| Crystal | Case | Theory | Remark | VBM depth below vacuum [eV] |
|---|---|---|---|---|
| ScGeBiTe$_4$ | nanosheet, ε$_{biax}$ = +1% in plane | GGA-PBEsol | doubtful | 5.7 |